1. Mg$_{2}$CdZnO$_{4}$ [No. 12], +2% equibiaxial strain in (100): LDA theoretical minimum direct energy gap 1.239 eV
2. TiSi$_{3}$O$_{8}$ [No. 156]: GLLB-SC (remark: doubtful) CBM effective mass 5.94 m0